Computed values

At the HSE06 on r2SCAN geometries level, an In atom (bonded to 5 O; 2.33 Å from the defect) at an O vacancy holding one H (charge +1; as H on metal; the missing O was bonded to 3 In; nearest metals In at 2.0 Å, In at 2.1 Å, In at 2.3 Å, Zn at 3.1 Å and In at 3.1 Å) in amorphous InGaZnO$_{4}$ (remark: such values missed their lab check, which had only other elements; a learned potential made the glass) shows a quadrupole coupling C_Q of ¹¹⁵In of 327 MHz.

According to LAK on r2SCAN geometries, an In atom (neighbours O at 2.05, 2.10 and 2.20 Å; H at 1.79 and 1.99 Å; nearest metal Zn at 3.08 Å; 1.58 Å from the defect) at an O vacancy holding two H (charge 0; as two H on metals; the missing O was bonded to 2 In, 1 Ga and 1 Zn; nearest metals In at 1.6 Å, Ga at 1.8 Å, Zn at 2.7 Å, In at 3.3 Å and Ga at 3.8 Å) in amorphous InGaZnO_x (In/Ga/Zn molar ratio 1/3/2) (remark: such values missed their lab check, which had only other elements; a learned potential made the glass; the structure isn't a minimum in HSE06; includes a lasting rearrangement of the glass) has a quadrupole coupling C_Q of ¹¹⁵In of -181 MHz and a field-gradient asymmetry η of 0.52.

According to HSE06 on r2SCAN geometries, an In atom (bonded to 5 O and 1 H; to 5 O without the defect; 1.86 Å from the defect) at interstitial H (charge -1; as H on metal; nearest metals Ga at 1.8 Å, In at 1.9 Å, Ga at 2.8 Å, In at 3.1 Å and In at 3.3 Å) in amorphous In-Ga-Zn oxide (In:Ga:Zn = 2:2:1) (remark: such values missed their lab check, which had only other elements; a learned potential made the glass; usually not the lowest form at this charge) has a quadrupole coupling C_Q of ¹¹⁵In of -242 MHz.

At the DFT-r2SCAN level, an In atom (with a share of the trapped electrons; neighbours O at 2.04, 2.15, 2.19 and 2.53 Å; nearest metal Ga at 2.67 Å; 2.87 Å from the defect) at an O vacancy holding one H (charge -1; as H on metal; the missing O was bonded to 3 In and 1 Ga; nearest metals Ga at 1.7 Å, In at 2.4 Å, In at 2.6 Å, In at 2.9 Å and In at 3.4 Å) in amorphous InGaZnO_x (In/Ga/Zn molar ratio 3/1/1) (remark: such values missed their lab check, which had only other elements; a learned potential made the glass; it may ionize in a larger cell; metals trap two of the electrons, and in HSE06 such forms are almost never as stable as charge +1; includes a lasting rearrangement of the glass) shows a quadrupole coupling C_Q of ¹¹⁵In of 263 MHz and a field-gradient asymmetry η of 0.80.

According to DFT-r2SCAN, an In atom (bonded to 5 O and 1 H; to 6 O without the defect; 1.84 Å from the defect) at interstitial H (charge -1; as H on metal; nearest metals Zn at 1.7 Å, In at 1.8 Å, In at 2.7 Å, Zn at 3.3 Å and In at 3.4 Å) in amorphous InGaZnO_x (In/Ga/Zn molar ratio 1/3/6) (remark: such values missed their lab check, which had only other elements; a learned potential made the glass; usually not the lowest form at this charge; the sign means little, as η is near 1) has a quadrupole coupling C_Q of ¹¹⁵In of 264 MHz and a field-gradient asymmetry η of 0.94.

At the DFT-r2SCAN level, an In atom (bonded to 6 O at 2.12 to 2.35 Å) in amorphous In-Ga-Zn oxide (In:Ga:Zn = 3:1:2) (defect-free, quenched sample 3) (remark: such values missed their lab check, which had only other elements; a learned potential made the glass) shows a quadrupole coupling C_Q of ¹¹⁵In of -150 MHz and a field-gradient asymmetry η of 0.45.

According to LAK on r2SCAN geometries, an In atom (bonded to 5 O; 2.96 Å from the defect) at interstitial H (charge -1; as H on metal; nearest metals Zn at 1.6 Å, Ga at 1.8 Å, In at 3.0 Å, In at 3.2 Å and Zn at 3.3 Å) in amorphous In-Ga-Zn oxide (In:Ga:Zn = 2:1:1) (remark: such values missed their lab check, which had only other elements; a learned potential made the glass; usually not the lowest form at this charge) has a quadrupole coupling C_Q of ¹¹⁵In of 266 MHz.

According to HSE06 on r2SCAN geometries, an In atom (bonded to 5 O; 3.95 Å from the defect) at an O vacancy (charge +2; the missing O was bonded to 1 In, 1 Ga and 2 Zn; nearest metals Zn at 1.8 Å, In at 2.1 Å, Zn at 2.5 Å, Ga at 2.7 Å and Zn at 3.1 Å) in amorphous InGaZnO_x (In/Ga/Zn molar ratio 2/1/3) (remark: such values missed their lab check, which had only other elements; a learned potential made the glass; includes a lasting rearrangement of the glass) has a quadrupole coupling C_Q of ¹¹⁵In of -112 MHz.

According to HSE06 on r2SCAN geometries, an In atom (bonded to 5 O; 3.14 Å from the defect) at interstitial H (charge -1; as H on metal; nearest metals In at 1.7 Å, In at 2.4 Å, In at 3.1 Å, Zn at 3.3 Å and Zn at 3.6 Å) in amorphous In-Ga-Zn oxide (In:Ga:Zn = 4:2:3) (remark: such values missed their lab check, which had only other elements; a learned potential made the glass; usually not the lowest form at this charge; the sign means little, as η is near 1) has a quadrupole coupling C_Q of ¹¹⁵In of -336 MHz.

At the DFT-r2SCAN level, an In atom (bonded to 5 O; 3.55 Å from the defect) at interstitial H (charge -1; as H on metal; nearest metals Zn at 1.8 Å, In at 1.9 Å, Zn at 2.4 Å, In at 3.3 Å and Zn at 3.4 Å) in amorphous InGaZnO_x (In/Ga/Zn molar ratio 2/1/2) (remark: such values missed their lab check, which had only other elements; a learned potential made the glass; usually not the lowest form at this charge) shows a quadrupole coupling C_Q of ¹¹⁵In of 208 MHz and a field-gradient asymmetry η of 0.66.

According to HSE06 on r2SCAN geometries, an In atom (bonded to 5 O; 3.13 Å from the defect) at interstitial H (charge +1; as a hydroxyl; nearest metals In at 2.4 Å, In at 2.6 Å, In at 2.7 Å, Zn at 2.7 Å and In at 3.1 Å) in amorphous In-Ga-Zn oxide (In:Ga:Zn = 4:1:1) (remark: such values missed their lab check, which had only other elements; a learned potential made the glass) has a quadrupole coupling C_Q of ¹¹⁵In of 329 MHz.

According to LAK on r2SCAN geometries, an In atom (bonded to 5 O; to 6 O without the defect; 2.73 Å from the defect) at an O vacancy (charge +2; the missing O was bonded to 3 In and 2 Zn; nearest metals In at 2.0 Å, In at 2.4 Å, Zn at 2.5 Å, Zn at 2.7 Å and In at 2.7 Å) in amorphous ternary oxide containing indium and zinc in a mole ratio of 1 to 1 (remark: such values missed their lab check, which had only other elements; a learned potential made the glass) has a quadrupole coupling C_Q of ¹¹⁵In of -210 MHz.

According to LAK on r2SCAN geometries, an In atom (neighbours O at 2.14, 2.18, 2.20, 2.22 and 2.47 Å; H at 1.86 Å; nearest metal Zn at 2.96 Å; 1.86 Å from the defect) at interstitial H (charge -1; as H on metal; nearest metals In at 1.9 Å, Zn at 1.9 Å, Zn at 2.4 Å, In at 2.5 Å and Ga at 3.2 Å) in amorphous InGaZnO_x (In/Ga/Zn molar ratio 5/1/6) (remark: such values missed their lab check, which had only other elements; a learned potential made the glass; usually not the lowest form at this charge) has a quadrupole coupling C_Q of ¹¹⁵In of 236 MHz and a field-gradient asymmetry η of 0.76.

At the DFT-r2SCAN level, an In atom (bonded to 6 O; 3.68 Å from the defect) at an O vacancy holding one H (charge -1; as H on metal; the missing O was bonded to 3 In and 1 Zn; nearest metals Zn at 1.8 Å, In at 1.8 Å, In at 2.2 Å, Zn at 2.9 Å and In at 3.2 Å) in amorphous In-Zn oxide (In:Zn = 2:1) (remark: such values missed their lab check, which had only other elements; a learned potential made the glass; it may ionize in a larger cell; metals trap two of the electrons, and in HSE06 such forms are almost never as stable as charge +1) shows a quadrupole coupling C_Q of ¹¹⁵In of 214 MHz and a field-gradient asymmetry η of 0.07.

At the DFT-r2SCAN level, an In atom (with a share of the trapped electrons; neighbours O at 2.12, 2.17, 2.26 and 2.37 Å; nearest metal In at 2.77 Å; 2.68 Å from the defect) at interstitial H (charge -1; as a hydroxyl; nearest metals Ga at 2.3 Å, Ga at 2.5 Å, In at 2.7 Å, Ga at 2.9 Å and In at 3.1 Å) in amorphous ternary oxide containing indium and gallium in a mole ratio of 1 to 2 (remark: such values missed their lab check, which had only other elements; a learned potential made the glass; metals trap two of the electrons, and in HSE06 such forms are almost never as stable as charge +1) shows a quadrupole coupling C_Q of ¹¹⁵In of 261 MHz and a field-gradient asymmetry η of 0.48.

According to LAK on r2SCAN geometries, an In atom (bonded to 5 O; 3.56 Å from the defect) at interstitial H (charge -1; as H on metal; nearest metals Zn at 1.6 Å, Ga at 1.8 Å, In at 3.1 Å, Ga at 3.2 Å and Ga at 3.2 Å) in amorphous InGaZnO_x (In/Ga/Zn molar ratio 1/2/1) (remark: such values missed their lab check, which had only other elements; a learned potential made the glass; usually not the lowest form at this charge; the sign means little, as η is near 1) has a quadrupole coupling C_Q of ¹¹⁵In of 239 MHz.